{"formula": "monoclinic hafnium tetrafluoride", "xc": "DFT (r2SCAN)", "hole eff. mass (5° from [10−1]) [m₀]": 3.4, "hole effective mass along b [m₀]": 8.2, "hole eff. mass (24° from [101]) [m₀]": 16}
{"formula": "Cs2Ho2HfS6", "sg": "No. 12", "xc": "r2SCAN+rVV10", "hole effective mass along b [m₀]": 0.56, "m_h* along a [m₀]": 0.58, "effective mass of holes along c* [m₀]": 33}
{"formula": "KCuZnS2", "sg": "No. 67", "xc": "DFT (r2SCAN)", "m_h* along a [m₀]": 0.66, "hole effective mass along b [m₀]": 3.5, "c-axis hole effective mass [m₀]": 3.7}
{"formula": "Ba3MnNpS6", "sg": "R-3c", "xc": "r2SCAN+rVV10", "effective mass of holes in the a–b plane [m₀]": 3.0, "c-axis hole effective mass [m₀]": 2.4}
{"formula": "ZnW2O6", "sg": "No. 9", "xc": "r2SCAN+U", "m_h* (26° from a) [m₀]": 5.1, "hole effective mass along b [m₀]": 5.4, "hole eff. mass (26° from ab-plane normal) [m₀]": 7.2}
{"formula": "Sr3Te2Se", "sg": "Immm", "xc": "r2SCAN+rVV10", "m_h* along a [m₀]": 0.32, "c-axis hole effective mass [m₀]": 0.76, "hole effective mass along b [m₀]": 1.1}
{"formula": "CsGaThS4", "sg": "No. 11", "xc": "r2SCAN+rVV10", "hole effective mass along b [m₀]": 0.29, "m_h* along a [m₀]": 3.2, "effective mass of holes along c* [m₀]": 32}
{"formula": "La3NbO7", "sg": "No. 63", "xc": "DFT (r2SCAN)", "hole effective mass along b [m₀]": 1.1, "m_h* along a [m₀]": 3.7, "c-axis hole effective mass [m₀]": 5.5}
{"formula": "barium tetrafluorobromate", "sg": "No. 82", "xc": "DFT (r2SCAN)", "c-axis hole effective mass [m₀]": 25}
{"formula": "Cu2HgGeTeS3", "sg": "No. 8", "xc": "DFT (r2SCAN)", "hole effective mass along b [m₀]": 0.47, "hole eff. mass (7° from ab-plane normal) [m₀]": 1.0, "m_h* (7° from a) [m₀]": 2.1}
{"formula": "FrCu2Cl3", "sg": "No. 63", "xc": "r2SCAN+rVV10", "m_h* along a [m₀]": 5.9, "hole effective mass along b [m₀]": 6.2, "c-axis hole effective mass [m₀]": 6.3}
{"formula": "NaLiCO3", "sg": "P-62m", "xc": "DFT (r2SCAN)", "effective mass of holes in the a–b plane [m₀]": 4.4}
{"formula": "CaPS4", "sg": "No. 2", "xc": "r2SCAN+rVV10", "hole eff. mass (19° from [111]) [m₀]": 1.8, "hole mass 28° off the (010) normal [m₀]": 5.0, "hole eff. mass (13° from [1−1−1]) [m₀]": 12}
{"formula": "BaCdS2", "sg": "No. 62", "xc": "r2SCAN+rVV10", "m_h* along a [m₀]": 0.38, "c-axis hole effective mass [m₀]": 4.4, "hole effective mass along b [m₀]": 4.7}
{"formula": "HgGaAlS4", "sg": "I-4", "xc": "DFT (r2SCAN)", "effective mass of holes in the a–b plane [m₀]": 2.0, "c-axis hole effective mass [m₀]": 1.6}
{"formula": "CsScF4", "sg": "No. 63", "xc": "DFT (r2SCAN)", "m_h* along a [m₀]": 2.9, "c-axis hole effective mass [m₀]": 10, "hole effective mass along b [m₀]": 12}